Computed values

B3LYP-D4/C-PCM with 12 explicit outer waters gives the water-solvated [Pb(HPO₄)(H₂O)₅] complex (pentagonal pyramidal, singlet, ligand bound by 1 phosphoryl O, protonated at phosphoryl O; ligand, in any protonation state: phosphate) a mean Pb–O_phosphoryl distance of 2.337 angstrom, an average lead–water bond length of 2.729 angstrom, a count of donated hydrogen bonds to outer-sphere water of 7 and a no. of H-bonds accepted from outer H₂O of 9.